We ran r2SCAN+rVV10 on rock-salt RbF (Fm-3m) and found that its net magnetic moment μ is 0.00 Bohr magnetons per atom.
When La2H5 (I41/amd, tetragonal) is calculated with r2SCAN+rVV10, the net magnetic moment μ is 0.00 Bohr magnetons per atom.
We ran DFT-r2SCAN on HfZrN (Cmmm, orthorhombic) and found that its net magnetic moment μ is 0.00 Bohr magnetons per atom.
When (SCl2)(I2) (P2/c, monoclinic) is calculated with rev-vdW-DF2, the net magnetic moment μ is 0.00 Bohr magnetons per atom.
We ran DFT-PBEsol on Sr2RuRh3 (R-3m) and found that its net magnetic moment μ is 0.17 Bohr magnetons per atom.
We ran DFT-r2SCAN on ScNb2Ru3 (P-3m1, trigonal) and found that its net magnetic moment μ is 0.00 Bohr magnetons per atom.
We ran r2SCAN+rVV10 on SrIrAs (Pnma, orthorhombic) and found that its net magnetic moment μ is 0.00 Bohr magnetons per atom.
When MgPdTe (F-43m, cubic) is calculated with r2SCAN+rVV10, the net magnetic moment μ is 0.00 Bohr magnetons per atom.
We ran r2SCAN+rVV10 on PbNb2CF2 (P-3m1, trigonal) and found that its net magnetic moment μ is 0.00 Bohr magnetons per atom.
When ReAlGe (P4/nmm, tetragonal) is calculated with DFT-r2SCAN, the net magnetic moment μ is 0.00 Bohr magnetons per atom.
When Na3Ti2TcO9 (P21/c, monoclinic) is calculated with DFT-r2SCAN, the net magnetic moment μ is 0.00 Bohr magnetons per atom.
We ran DFT-r2SCAN on SrMnInH6 (F-43m) and found that its net magnetic moment μ is 0.00 Bohr magnetons per atom.